KCuThSe3 (Cmcm) by HSE => calculated smallest direct band-gap energy E_g,dir 2.56 eV
NaLi2Sb (Fm-3m, no. 225) by HSE => calculated smallest direct band-gap energy E_g,dir 2.41 eV
Na2Ag2Ge (Fdd2, no. 43) by r²SCAN => calculated smallest direct band-gap energy E_g,dir 0.47 eV
Tl2Y2SnS5 (R3m, no. 160) by HSE => calculated smallest direct band-gap energy E_g,dir 1.42 eV
KSrCoH6 (F-43m, no. 216) by GGA-PBE => calculated smallest direct band-gap energy E_g,dir 1.84 eV
cesium magnesium iodide (CsMgI3) (Pm-3m, no. 221) by HSE => calculated smallest direct band-gap energy E_g,dir 2.56 eV [experiment: CsMgI3 (CsNiCl3 type, P63/mmc): band gap 4.8 eV (approximate value)]
calcite calcium carbonate by r²SCAN => calculated smallest direct band-gap energy E_g,dir 5.91 eV
Cu4FeGe2S7 (C2, no. 5) by r²SCAN => calculated smallest direct band-gap energy E_g,dir 0.90 eV
MgBe2P2 (P-3m1, no. 164) by r²SCAN => calculated smallest direct band-gap energy E_g,dir 3.12 eV
NaTl2AlF6 (Fm-3m) by HSE => calculated smallest direct band-gap energy E_g,dir 5.68 eV, ρ 6.38 g/cm^3, E_hull (compound itself excluded from the hull) -15 meV atom⁻¹
Mg2ZrI6 (P2_1/m, no. 11) by HSE => calculated smallest direct band-gap energy E_g,dir 0.67 eV
LuInO3 (R3c, no. 161) by HSE => calculated smallest direct band-gap energy E_g,dir 4.07 eV
KBiSiO5 (P321, no. 150) by r²SCAN => calculated smallest direct band-gap energy E_g,dir 1.57 eV
K5HCl4 (I4/m) by HSE => calculated smallest direct band-gap energy E_g,dir 5.50 eV
LiBS2O8 (C2, no. 5) by GGA-PBE => calculated smallest direct band-gap energy E_g,dir 6.67 eV
vacancy-ordered double perovskite potassium hexachlorohafnate by HSEsol => calculated smallest direct band-gap energy E_g,dir 5.33 eV, ρ 3.15 g/cm^3, E_hull (compound itself excluded from the hull) 15 meV atom⁻¹
Li2AlMoO4 (Cmc2_1, no. 36) by r2SCAN+U => calculated smallest direct band-gap energy E_g,dir 2.16 eV
CsBaSb (F-43m, no. 216) by HSE => calculated smallest direct band-gap energy E_g,dir 1.72 eV
BaCa(CO3)2 (P321) by PBE0 => calculated smallest direct band-gap energy E_g,dir 6.91 eV, ρ 3.66 g/cm^3, E_hull (compound itself excluded from the hull) 8 meV atom⁻¹ [experiment: density 3.6 g/cm³ (paralstonite)]
MgMnSe2 (P222_1, no. 17) by HSE => calculated smallest direct band-gap energy E_g,dir 2.98 eV
Ba8Ta3V3O23 (R3m, no. 160) by HSE => calculated smallest direct band-gap energy E_g,dir 4.21 eV
cadmium pyroborate (Cd2B2O5) (P-1, no. 2) by HSE => calculated smallest direct band-gap energy E_g,dir 4.43 eV
NaBeH3 (P2_1, no. 4) by HSE => calculated smallest direct band-gap energy E_g,dir 6.57 eV
hafnium germanate (HfGeO4) (I4_1/amd, no. 141) by GGA-PBE => calculated smallest direct band-gap energy E_g,dir 4.05 eV